Computed values

amorphous Si3N4 with 4.3×10¹⁴ cm⁻² NH2 and 4.3×10¹⁴ cm⁻² NH, bis(ethylcyclopentadienyl)ruthenium adsorbed on a full inhibitor layer of 1,2,4-triazole (bound by triazole + NH2* → C2H2N3* + NH3; 3.4 per nm²), 1.16 nm² cell, gas at 10 Pa by transition-state theory on r2SCAN+rVV10 (remark: not checked against measurements; one patch of a glass that a learned potential made; the slab has a lower form; with estimated vibrations) → log10 of the equilibrium fractional coverage by the intact molecule, ignoring reactions (250 °C) -6.7
amorphous SiO2 surface with an OH density of 4.1 nm⁻², bis(ethylcyclopentadienyl)ruthenium adsorbed on a full inhibitor layer of (diethylamino)trimethylsilane (bound by SiMe3(NEt2) + H* → SiC3H9* + C4H11N; 2.8 per nm²), 1.45 nm² cell, gas at 10 Pa by transition-state theory on optB88-vdW//r2SCAN+rVV10 (remark: not checked against measurements; one patch of a glass that a learned potential made; the slab has a lower form; with estimated vibrations) → log10 of the equilibrium fractional coverage by the intact molecule, ignoring reactions (250 °C) -6.9
bare W(110), pentakis(dimethylamido)tantalum adsorbed on a full inhibitor layer of bis(dimethylamino)dimethylsilane (bound by SiMe2(NMe2)2 → SiC4H12N* + C2H6N*; 1.3 per nm²), less one molecule per cell,, 1.48 nm² cell, gas at 10 Pa by transition-state theory on rev-vdW-DF2//r2SCAN+rVV10 (remark: not checked against measurements; its electronic state is in doubt; with estimated vibrations) → log10 of the equilibrium fractional coverage by the intact molecule, ignoring reactions (250 °C) -6.6
amorphous Al2O3 surface with an OH density of 7.2 nm⁻², SiH3Cl adsorbed, 1.11 nm² cell, gas at 10 Pa by transition-state theory on rev-vdW-DF2//r2SCAN+rVV10 (remark: not checked against measurements; includes a surface proton's move; one patch of a glass that a learned potential made; the slab has a lower form) → log10 of the equilibrium fractional coverage by the intact molecule, ignoring reactions (250 °C) -5.2